Computed values

When the (111) facet of L12 La3In (11.7-Å-thick slab) is calculated with DFT-PBEsol, the theoretical band gap is 0.00 eV. When bulk La3In (Pm-3m) is measured, the band gap is 0 eV (a metal, no gap).
When the (110) surface of rock-salt CaO (Fm-3m) (3.4 Å film) is calculated with PBE+D3(BJ), the theoretical band gap is 2.31 eV. As measured, bulk CaO (rocksalt, Fm-3m) has a band gap of 6.9 eV.